* a-Ta₂O₅, substitutional Pt impurity at the Ta site (Pt_{Ta}): hybrid DFT (HSE06) (remark: this method failed its lab check; a learned potential made the glass) std. dev. of the 0/-1 charge transition level (above VBM, over sites) 0.12 eV, std. dev. of the -1/-2 charge transition level (above VBM, over sites) 0.31 eV, std. dev. of the -2/-3 charge transition level (above VBM, over sites) 0.41 eV, std. dev. of the -3/-4 charge transition level (above VBM, over sites) 0.46 eV, std. dev. of the -1/-3 charge transition level (above VBM, over sites) 0.23 eV
* W-Si-Ti metallic glass (19 at.% Si and 11 at.% Ti, balance W): DFT (r2SCAN) (remark: a learned potential made the glass; some cells are partly ordered; not converged) absolute Seebeck coefficient at 300 K 0.2 μV K⁻¹
* amorphous Hf62La25Zr13 oxynitride with 31% N: r2SCAN+rVV10 (remark: a learned potential made the glass) average BEC of Hf 4.72 e, average BEC of La 4.32 e, average BEC of N -3.26 e, average BEC of O -2.67 e, average BEC of Zr 4.80 e
* Al₃W metallic glass: DFT (r2SCAN) (remark: a learned potential made the glass; some cells are partly ordered) harmonic specific heat at 500 K 0.362 kJ/(kg K), harmonic specific heat at 600 K 0.367 kJ/(kg K)
* amorphous Zn53Al24In23 oxide: r2SCAN+rVV10 (remark: a learned potential made the glass; this method failed its lab check; its conductivities tend to be low) Allen–Feldman thermal conductivity κ_AF at T = 100 K 0.426 W/m-K, Allen–Feldman thermal conductivity κ_AF at T = 150 K 0.558 W/m-K, Allen–Feldman thermal conductivity κ_AF at T = 200 K 0.648 W/m-K, Allen–Feldman thermal conductivity κ_AF at T = 250 K 0.710 W/m-K, Allen–Feldman thermal conductivity κ_AF at T = 400 K 0.806 W/m-K, Allen–Feldman thermal conductivity κ_AF at T = 500 K 0.835 W/m-K
* amorphous germanium indium tin zinc oxide (Ge₀.₃In₀.₂₉Sn₀.₂₉Zn₀.₁₂O₁.₇₃₅): r2SCAN+rVV10 (remark: a learned potential made the glass; this method failed its lab check; its conductivities tend to be low) Allen–Feldman thermal conductivity κ_AF at T = 100 K 0.410 W/m-K, Allen–Feldman thermal conductivity κ_AF at T = 150 K 0.532 W/m-K, Allen–Feldman thermal conductivity κ_AF at T = 200 K 0.612 W/m-K, Allen–Feldman thermal conductivity κ_AF at T = 250 K 0.668 W/m-K, Allen–Feldman thermal conductivity κ_AF at T = 400 K 0.757 W/m-K, Allen–Feldman thermal conductivity κ_AF at T = 500 K 0.784 W/m-K
* a-ZrSiO₄, O self-interstitial (Oᵢ): hybrid DFT (HSE06) (remark: this method missed its lab check; a learned potential made the glass; only 2 of 6 sites gave a value) spread (1σ) across sites of the vertical defect level above E_v for charge -2 to -1 0.08 eV
* a-ZrO₂, substitutional Mo impurity at the Zr site (Mo_{Zr}): hybrid DFT (HSE06) (remark: this method failed its lab check; a learned potential made the glass) std. dev. of the +2/+1 charge transition level (above VBM, over sites) 0.14 eV, std. dev. of the +1/0 charge transition level (above VBM, over sites) 0.21 eV, std. dev. of the 0/-1 charge transition level (above VBM, over sites) 0.32 eV
* Fe-P-Zr-Co metallic glass (22 at.% P, 19 at.% Zr and 18 at.% Co, balance Fe): DFT (r2SCAN) (remark: a learned potential made the glass) harmonic specific heat at 100 K 0.229 kJ/(kg K), harmonic specific heat at 150 K 0.309 kJ/(kg K), harmonic specific heat at 200 K 0.352 kJ/(kg K), harmonic specific heat at 250 K 0.377 kJ/(kg K), harmonic specific heat at 300 K 0.392 kJ/(kg K), harmonic specific heat at 400 K 0.409 kJ/(kg K)
* amorphous tantalum barium germanium silicon oxide (Ta₀.₅₅Ba₀.₁₉Ge₀.₁₅Si₀.₁₁O₂.₀₈₅): r2SCAN+rVV10 (remark: a learned potential made the glass) harmonic specific heat at 500 K 0.389 kJ/(kg K), harmonic specific heat at 600 K 0.404 kJ/(kg K)
* amorphous Ta50Ti42Nb8 oxide: r2SCAN+rVV10 (remark: a learned potential made the glass) harmonic specific heat at 500 K 0.465 kJ/(kg K), harmonic specific heat at 600 K 0.483 kJ/(kg K)
* a-S-As-Ag (33 at.% As and 17 at.% Ag, balance S): r2SCAN+rVV10 (remark: a learned potential made the glass) mass density (ρ) 4.26 g cm⁻³
* amorphous Si65Al23Ca12 oxynitride with 36% N: r2SCAN+rVV10 (remark: a learned potential made the glass) mass density (ρ) 2.780 g cm⁻³, modulus of elasticity 128.046 GPa, average cation coordination number 4.299, average bond distance 1.849 Å, formation energy per atom (E_form) -2.336 eV/atom
* a-Se-Si (15 at.% Si, balance Se): a learned potential mass density (ρ) 3.644 g cm⁻³, atomic number density ρ_0 30.763 atoms/nm³, average number of nearest neighbors per atom 2.301
* amorphous Zr90Hf10 oxide: r2SCAN+rVV10 (remark: a learned potential made the glass) high-frequency dielectric constant ε_∞ 4.76, ε(0) 23.7
* a-As-Te-Ge (44 at.% Te and 9 at.% Ge, balance As): r2SCAN+rVV10 (remark: a learned potential made the glass; its conductivities tend to be high) Cahill-Pohl minimum thermal conductivity at 300 K 0.27 W/m-K, high-temperature k_min from the Cahill model 0.27 W/m-K, P-wave velocity V_P 2.35 km s⁻¹, transverse sound speed c_T 1.26 km s⁻¹